Calculated properties

Within HISS, Zn on Zr's site in monoclinic ZrO2 in P21/c (net spin 2 μB at charge +2 and 1 μB at charge +1) (remark: the same atoms are lower as another defect; one charge is never the lowest (negative U); the host also self-traps holes; such values missed their lab check) is found to have a vertical absorption energy for exciting a valence band electron to the defect at charge +2 of 2.78 eV.
ZrO2:Lu (Pca2₁, 6.25% cation-site substitution, 1.56% of O sites vacant for charge balance) (coherent with the (111) plane of the polar phase at +2% biaxial strain, in its own most stable orientation, one SQS supercell (Zr30Lu2O63)) was studied in HSE06 on r2SCAN+rVV10 geometries (remark: not checked against measurements), where its computed band-gap energy (counting any defect levels) equals 4.94 eV.
Ti on Si's site with added H near the interface of HfO2/SiO2 on Si0.75Ge0.25(001) strained to Si (3.2 Å into the Si0.75Ge0.25 from interface 1, the upper (001) face of Si0.75Ge0.25 against SiO2) was studied in HSE06 (remark: one site in one model; the passivant doesn't stay bonded at the defect; includes a wider rearrangement of the stack; not checked against measurements), where its detachment energy of hydrogen as a free atom, with the charge state staying at 0 equals 2.15 eV and its binding energy relative to an isolated H atom (positive if bound) with the Fermi level at the valence band maximum of Si0.75Ge0.25 equals 2.42 eV.
Within harmonic transition-state theory on optB88-vdW//rev-vdW-DF2, RhF6(ads) → RhF5(ads) + F(ads) on Rh(111) at an Al precoverage of 11.9 nm⁻² (simulation cell of 1.01 nm² in the surface plane) (remark: the same calculation in rev-vdW-DF2 missed its lab check on clean surfaces' barriers; it may split as it lands; the search may have missed a lower arrangement of the layer; may be too fast, as any rise to the separated fragments isn't counted; further bonds break past the saddle) is found to have a log10(kf/s⁻¹) at 200 °C of 12.0, a log10(kf/s⁻¹) at 300 °C of 12.0 and a log10(kf/s⁻¹) at 400 °C of 12.1.
rock salt Al0.75Sc0.25N with Zn on 4.17% of the cation sites and Hf on 4.17% of the cation sites (stress-free, one quasi-random Al32Sc12Hf2Zn2N48 cell) was studied in r2SCAN+rVV10 (remark: not checked against measurements), where its a lattice parameter equals 4.208 Å.
polar orthorhombic Hf0.5Zr0.5O2 (space group Pca2_1) with 3.12% of the cations replaced by Mg and 3.12% by W (σ = 0, Hf15Zr15MgWO64 SQS (one configuration), lowest path found for P reversal of 32 f.u., no constraint on the path) was studied in PBEsol (remark: not checked against measurements), where its polarization switching barrier equals 39.7 meV per formula unit.
Within HSE06-D3(BJ)//r2SCAN+rVV10, the ligand transfer O* + PF5 → O-PF4* + F*, which hands F to a top Si atom (originally bonded to 4 O) on a-SiO2, 1.4 free OH per square nanometre (lateral cell area of 1.45 nm²) (remark: not checked against measurements; one patch of a glass that a learned potential made; other bonds change too; the site is in a strained three-membered ring; the surface is metastable, as it has a lower form) is found to have an energy of reaction, separated reactants to product of -2.13 eV.
Within r2SCAN, a Zn atom (bonded to 4 O; 2.51 Å from the defect) at interstitial H (charge +1; as a hydroxyl; nearest metals Zn at 2.5 Å, Zn at 2.5 Å, In at 2.7 Å, In at 2.7 Å and In at 2.7 Å) in In-Ga-Zn oxide (amorphous, 1:1:2 metal atomic ratio) (remark: such values missed their lab check; a learned potential made the glass; includes a lasting rearrangement of the glass) is found to have a ⁶⁷Zn quadrupole coupling constant (C_Q) of -31.2 MHz and an asymmetry ηQ of the quadrupole coupling tensor of 0.45.
The reaction AsH3(g) → AsH2* + H* (dissociative adsorption; AsH2 goes to the Ga atom and H to the Sb atom) at two bonded surface atoms (bare Ga and bare Sb) on bare GaSb(110) (1.58 nm² slab cell) was studied in transition-state theory on rev-vdW-DF2//r2SCAN+rVV10 (remark: r2SCAN+rVV10 missed its lab check on barriers), where its log10 r (r in s⁻¹ per free site), from the gas phase at 1 Torr and 400 °C equals -1.0, its log10 r (r in s⁻¹ per free site), from the gas phase at 1 Torr and 550 °C equals -0.2, its log10 r (r in s⁻¹ per free site), from the gas phase at 1 Torr and 700 °C equals 0.3, its log10 k_ads→TS (k in s⁻¹) at 400 °C equals 6.0, its log10 k_ads→TS (k in s⁻¹) at 550 °C equals 7.2 and its log10 k_ads→TS (k in s⁻¹) at 700 °C equals 8.0.
Within rev-vdW-DF2 on r2SCAN+rVV10 geometries, one Kr atom in a-La2Si2O7 (guest in the most stable position of one cell, its centre 2.25 Å from the nearest atom of the empty glass, nearest guest–host pair Kr–O at 2.88 Å) (remark: not checked against measurements; a learned potential made the glass; bonds of the glass change) is found to have a dissolution energy (referenced to the free gas, negative if favorable) of 0.64 eV.
Within r2SCAN, cubic BN (F-43m) containing 1.3×10²¹ cm⁻³ substitutional Se on N sites (1.56% site fraction) (periodically doped with neutral impurities, r2SCAN cell parameters from before doping, excluding SOC) (remark: the same calculation in HSE06 missed its lab check) is found to have a m*e,opt of the undoped host in the RBA at matched carrier density of 0.417 mₑ and an unscreened free-carrier plasma energy from rigid filling of the undoped host's conduction bands to the same electron concentration of 2.10 eV.
The W_Hf–V_O complex in baddeleyite-type hafnium oxide (charge -2, spin 1, on the O site with 3 Hf at a mean 2.08 Å, about C1 symmetry, nucleus: Hf with 6 O at 2.07 to 2.40 Å and 1 W at 2.77 Å, 2.77 Å from the atom with the most spin) was studied in HSE06 (remark: the ground state is unsure), where its Voronoi spin population of the atom equals 0.108 electrons, its p-projected spin magnetization within the atom's PAW sphere equals 0.003 electrons and its integrated d spin density inside the atomic PAW sphere equals 0.056 electrons.